Calculated properties

[r2SCAN+rVV10, against HSE06's band edges] Se₆S [C2, #5], hydrogen in an interstitial position (remark: relaxed again to a volume 9% smaller than its try's): donor ionization energy ΔED from the conduction band edge = 1.34 eV, EA − EV = 0.99 eV, depth of the defect's deepest level from the nearer band edge = 0.72 eV, ΔE_form(H_i, q = +1) at the VBM = 0.95 eV
[r2SCAN+rVV10, against HSE06's band edges] MgAl₂SiSb₄ [I4̄, #82], hydrogen in an interstitial position: donor ionization energy ΔED from the conduction band edge = 0.50 eV, EA − EV = 0.49 eV, depth of the defect's deepest level from the nearer band edge = 0.49 eV, ΔE_form(H_i, q = +1) at the VBM = 1.15 eV
[r2SCAN, against HSE06's band edges] Mg₂Al₂O₅ [C2/m, #12], copper in an interstitial position: donor ionization energy ΔED from the conduction band edge = 1.09 eV, EA − EV = 5.08 eV, depth of the defect's deepest level from the nearer band edge = 1.72 eV
[r2SCAN, against HSE06's band edges] RbGa₃O₅ [P2₁2₁2₁, #19], hydrogen in an interstitial position: donor ionization energy ΔED from the conduction band edge = 0.27 eV, EA − EV = 3.90 eV, depth of the defect's deepest level from the nearer band edge = 0.27 eV, formation energy of H_i⁺ at the VBM relative to H₂ gas = -2.38 eV
[r2SCAN, against HSE06's band edges] ordered Ba₀.₇₅Sr₂.₂₅BiIBr₂ [C2, #5], hydrogen in an interstitial position: donor ionization energy ΔED from the conduction band edge = 1.21 eV, depth of the defect's deepest level from the nearer band edge = 0.79 eV, EA − EV = 0.79 eV, ΔE_form(H_i, q = +1) at the VBM = 0.63 eV
[r2SCAN, against HSE06's band edges] ordered Al₂PI₁.₆₂₅Br₁.₃₇₅ [P1, #1], substitutional tellurium impurity at the iodine site: donor ionization energy ΔED from the conduction band edge = 2.75 eV, EA − EV = 1.08 eV, depth of the defect's deepest level from the nearer band edge = 1.08 eV, acceptor-related photoluminescence band maximum ħω_max = 1.58 eV, defect capture barrier Eb (classical) = 1.60 eV
[r2SCAN, against HSE06's band edges] rock-salt CaO [Fm-3m], interstitial Ag: donor ionization energy ΔED from the conduction band edge = 0.65 eV, depth of the defect's deepest level from the nearer band edge = 0.65 eV
[r2SCAN, against HSE06's band edges] zinc-blende BP [F-43m], interstitial H: donor ionization energy ΔED from the conduction band edge = 0.99 eV, depth of the defect's deepest level from the nearer band edge = 0.98 eV, ΔE_form(H_i, q = +1) at the VBM = 2.34 eV